First-principles data

Formula, Case, Theory, Remark, ⁷¹Ga QCC (C_Q) [MHz]
low-density amorphous structure of InGaZnO4 at 5.24 grams per cubic centimetre, "Ga atom (bonded to 4 O; 3.77 Å from the defect) at an O vacancy holding one H (charge -1; as H on metal; the missing O was bonded to 2 Ga and 2 Zn; nearest metals Ga at 1.8 Å, Zn at 2.5 Å, Ga at 2.9 Å, In at 3.3 Å and Zn at 3.5 Å)", HSE06 on r2SCAN geometries, "such values missed their lab check; a learned potential made the glass; it may ionize in a larger cell; metals trap two of the electrons, and in HSE06 such forms are almost never as stable as charge +1; includes a lasting rearrangement of the glass", -12.5
Ga2O3 in the amorphous phase, "Ga atom (bonded to 5 O; 3.77 Å from the defect) at interstitial H (charge -1; as a hydroxyl; nearest metals Ga at 2.0 Å, Ga at 2.5 Å, Ga at 2.5 Å, Ga at 3.1 Å and Ga at 3.7 Å)", LAK on r2SCAN geometries, "such values missed their lab check; a learned potential made the glass; metals trap two of the electrons, and in HSE06 such forms are almost never as stable as charge +1; the sign means little, as η is near 1", -17.9